DFT results

hybrid DFT (HSE06) predicts that the Cu_Zn-Al_Zn complex in wurtzite OZn (charge +1, spin 1/2, about Cs symmetry, nucleus: Cu with 4 O at 1.92 to 2.18 Å, part of the defect and with the most spin) (remark: transition-metal guests' couplings missed their lab check; much of the isotropic part may be the PAW potential's error; the orbital term is left out, and may be large) has a principal value of A(⁶³Cu) closest to zero of 38.3 MHz, an intermediate-magnitude principal value of the ⁶³Cu hyperfine tensor of 50.5 MHz, a ⁶³Cu principal hyperfine coupling constant (largest in magnitude) of -820 MHz and a core-polarization contribution to the isotropic hyperfine coupling constant of ⁶³Cu of -242 MHz.
hybrid DFT (HSE06) gives the Cu_i-Mg_Al complex in alpha-Al2O3 [R-3c, rhombohedral] (charge -1, spin 1/2, about C3 symmetry, nucleus: Cu with 2 Al at 2.12 to 2.35 Å and 6 O at 2.14 to 2.18 Å, part of the defect, 2.12 Å from the atom with the most spin) (remark: transition-metal guests' couplings missed their lab check; this charge is never the stable one) a principal value of A(⁶³Cu) closest to zero of 2169 MHz, an intermediate-magnitude principal value of the ⁶³Cu hyperfine tensor of 2169 MHz, a ⁶³Cu principal hyperfine coupling constant (largest in magnitude) of 2407 MHz and a core-polarization contribution to the isotropic hyperfine coupling constant of ⁶³Cu of 7.20 MHz.